Calculated properties

zinc-blende HgSe [F-43m], Fe_Hg center, 1 of 27 replaced
functional: r²SCAN
a: 6.166 Å
average distance from the dopant site to its 4 nearest neighbors: 2.463 Å
relative change in volume per atom: -0.929 %

Cu2CdSiS4 [Pmn2_1], Cr_Cd center, 1 of 4 replaced
functional: BEEF-vdW
total magnetization of the cell: 4 μB
maximum site-projected spin moment: 3.632 μB

Sc4BiTe2S [Pmmm]
functional: r²SCAN
average distance d_avg from Te to the 6 nearest atoms: 2.890 Å

rock-salt InAs, (1 1 0) slab, slab thickness = 8.0 Å
functional: HSE
work function φ: 4.87 eV
expt.: InAs (F-43m): work function 4.9 eV (single crystal, (110) face, cleaved facet)

SrPb2F6 [Immm], (1 0 0) slab, slab thickness = 8.3 Å
functional: HSE
E_vac − E_CBM: 1.24 eV

BeZn4S5 [I-4m2], (1 0 0) slab, slab thickness = 5.6 Å
functional: PBEsol+U
remark: doubtful: it includes the strain energy of another functional's geometry
surface energy γ: 0.63 J/m2

RbAuCdS2 [Pcca], neutral Au-on-Cd antisite, 40-atom cell
functional: HSE
mean outward NN displacement Δr around the defect: 0.009 Å
maximum host-atom displacement: 0.276 Å

Mo6PtAg [Pm-3], neutral Ag-on-Pt antisite, 32-atom cell
functional: HSE12s
density of states within about 0.4 eV of the Fermi energy: 0.706 states/eV per atom